First-principles data

- CrMoN2 (P-3m1): MACE-MPA-0 (machine-learned potential) shear modulus (Hill average) 191.5 GPa, Young's modulus (Hill average) 497.2 GPa, elastic constant C11 628.1 GPa, elastic constant C12 268.4 GPa, elastic constant C13 291.7 GPa, elastic constant C33 755.3 GPa
- WC-type ZrS: MACE-MPA-0 (machine-learned potential) shear modulus (Hill average) 95.73 GPa, Young's modulus (Hill average) 246.7 GPa, elastic constant C11 297.7 GPa, elastic constant C12 134.1 GPa, elastic constant C13 145.0 GPa, elastic constant C33 306.5 GPa
- AuMgF3 (Pm-3m): PET-MAD-S 1.6 (machine-learned potential) shear modulus (Hill average) 38.46 GPa, Young's modulus (Hill average) 102.3 GPa, elastic constant C11 166.1 GPa, elastic constant C12 67.86 GPa, elastic constant C44 32.63 GPa, Poisson's ratio (Hill average) 0.331
- In3PAs2 (P3m1): PET-OMAD-S (machine-learned potential) shear modulus (Hill average) 26.97 GPa, Young's modulus (Hill average) 69.67 GPa, elastic constant C11 98.20 GPa, elastic constant C12 37.62 GPa, elastic constant C13 31.07 GPa, elastic constant C33 106.1 GPa